At the r2SCAN+rVV10 level, Sb₄₂Se₃₄Ge₁₃Te₁₁ glass (remark: a learned potential made the glass) shows a density of 5.502 g/cm³, a Young's modulus of 26.2 GPa, a mean coordination of 2.84, a mean bond length of 2.706 Å and a formation energy of -0.0653 eV/atom.
At the a learned potential level, Se₅₅.₅Ge₂₇Te₁₇.₅ glass shows a density of 4.272 g/cm³, a number density of 29.99 atoms/nm³ and a mean coordination of 2.558.
At the r2SCAN with HSE06's shift level, amorphous Ge17Sn15Te53S15 (remark: a learned potential made the glass) shows a refractive index at 1550 nm of 4.232.
According to r2SCAN+rVV10, Se₅₄S₂₇In₁₉ glass (remark: a learned potential made the glass) has a density of 4.295 g/cm³, a Young's modulus of 20.0 GPa, a mean coordination of 2.84, a mean bond length of 2.515 Å and a formation energy of -0.205 eV/atom.
At the r2SCAN level, La₂O₃-SiO₂ glass (molar ratio 51.5:48.5) (remark: a learned potential made the glass) shows a static dielectric constant of 18.3.
According to r2SCAN with HSE06's shift, SnO₂-ZnO glass (49 mol% ZnO, balance SnO₂) (remark: a learned potential made the glass) has a refractive index at 633 nm of 2.060.
According to r2SCAN+rVV10, Ta₂O₅-Al₂O₃-ZrO₂ glass (molar ratio 60.2:25:14.8) (remark: a learned potential made the glass) has a density of 6.388 g/cm³, a Young's modulus of 95.2 GPa, a mean coordination of the cations of 5.30, a mean bond length of 1.936 Å and a formation energy of -3.10 eV/atom.
According to r2SCAN, amorphous Al29Ti27Zr25La19 oxide (remark: a learned potential made the glass) has a static dielectric constant of 20.5.
According to r2SCAN+rVV10, amorphous In81Zn11Sn8 oxide (remark: a learned potential made the glass) has a density of 6.705 g/cm³, a Young's modulus of 107 GPa, a mean coordination of the cations of 5.48, a mean bond length of 2.139 Å and a formation energy of -1.75 eV/atom.
According to r2SCAN with HSE06's shift, amorphous Ti36Al34Hf30 oxide (remark: a learned potential made the glass) has a calculated Tauc gap of 4.33 eV and a refractive index at 633 nm of 2.069.
According to r2SCAN with HSE06's shift, Se₃₃Ge₃₁Si₂₈Te₈ glass (remark: a learned potential made the glass) has a refractive index at 1550 nm of 3.398.
At the r2SCAN level, Al₂O₃-Ta₂O₅-La₂O₃ glass (molar ratio 59:34:7) (remark: a learned potential made the glass) shows a static dielectric constant of 11.4.
At the r2SCAN level, Al₂O₃-Y₂O₃-SiO₂ glass (molar ratio 40.3:21:38.7) (remark: a learned potential made the glass) shows a static dielectric constant of 10.2.
At the r2SCAN level, La₂O₃-SrO glass (molar ratio 40.8:59.2) (remark: a learned potential made the glass) shows a static dielectric constant of 22.2.
According to r2SCAN, SiO₂-La₂O₃-B₂O₃ glass (molar ratio 71.8:18.6:9.6) (remark: a learned potential made the glass) has a static dielectric constant of 10.5.
According to r2SCAN, In₂O₃-SnO₂-ZnO-SiO₂ glass (molar ratio 35.1:40.5:14.9:9.5) (remark: a learned potential made the glass) has a static dielectric constant of 15.5.
At the r2SCAN level, amorphous La59Ti28Al8Hf5 oxide (remark: a learned potential made the glass) shows a static dielectric constant of 23.9.
According to HSE06, Mg₀.₅Si₀.₅O₁.₂₅N₀.₁₇ glass (remark: a learned potential made the glass) has a calculated gap with tail states of 4.60 eV.
According to r2SCAN, TiO₂-doped SiO₂ glass (7 mol% TiO₂) (remark: a learned potential made the glass) has a formation energy of -2.932 eV/atom.
According to r2SCAN with HSE06's shift, As₄₆S₄₀Ge₁₄ glass (remark: a learned potential made the glass) has a refractive index at 1550 nm of 2.779.
At the r2SCAN+rVV10 level, Al₂O₃-PbO-TeO₂ glass (molar ratio 17:29.2:53.8) (remark: a learned potential made the glass) shows a density of 5.678 g/cm³, a Young's modulus of 43.3 GPa, a mean coordination of the cations of 4.34, a mean bond length of 2.068 Å and a formation energy of -1.74 eV/atom.
At the r2SCAN+rVV10 level, amorphous Zr61Ti23La16 oxide (remark: a learned potential made the glass) shows a density of 5.307 g/cm³, a Young's modulus of 123 GPa, a mean coordination of the cations of 6.42, a mean bond length of 2.172 Å and a formation energy of -3.62 eV/atom.
According to r2SCAN, non-crystalline Fe₆₉P₂₅Si₆ (remark: a learned potential made the glass) has a density of 6.803 g/cm³, a mean coordination of 11.7, a mean bond length of 2.533 Å and a formation energy of -0.168 eV/atom.
According to r2SCAN with HSE06's shift, amorphous As10In6Te76Se8 (remark: a learned potential made the glass) has a refractive index at 1550 nm of 4.546.
At the r2SCAN with HSE06's shift level, Y₂O₃-HfO₂-Ta₂O₅ glass (molar ratio 38.3:43.8:18) (remark: a learned potential made the glass) shows a calculated Tauc gap of 5.11 eV and a refractive index at 633 nm of 2.043.
At the r2SCAN with HSE06's shift level, Se₅₉Ga₃₀As₁₁ glass (remark: a learned potential made the glass) shows a refractive index at 1550 nm of 2.621.
According to r2SCAN+rVV10, Ge₄₅S₃₅Sb₂₀ glass (remark: a learned potential made the glass) has a density of 4.467 g/cm³, a Young's modulus of 40.0 GPa, a mean coordination of 3.14, a mean bond length of 2.485 Å and a formation energy of -0.0554 eV/atom.
According to r2SCAN with HSE06's shift, amorphous As10Se77Te13 (remark: a learned potential made the glass) has a refractive index at 1550 nm of 3.050.
At the r2SCAN with HSE06's shift level, SiO₀.₅₅N₀.₉₇ glass (remark: a learned potential made the glass) shows a calculated Tauc gap of 5.12 eV and a refractive index at 633 nm of 1.854.
According to r2SCAN with HSE06's shift, amorphous Hf65Zr35 oxide (remark: a learned potential made the glass) has a calculated Tauc gap of 5.27 eV and a refractive index at 633 nm of 2.120.
At the r2SCAN with HSE06's shift level, ZnO-Ga₂O₃-SnO₂ glass (molar ratio 64.4:14.9:20.7) (remark: a learned potential made the glass) shows a refractive index at 633 nm of 2.017.
At the r2SCAN+rVV10 level, Ga₂O₃-SnO₂ glass (molar ratio 33.3:66.7) (remark: a learned potential made the glass) shows a density of 6.061 g/cm³, a Young's modulus of 133 GPa, a mean coordination of the cations of 5.34, a mean bond length of 1.997 Å and a formation energy of -1.85 eV/atom.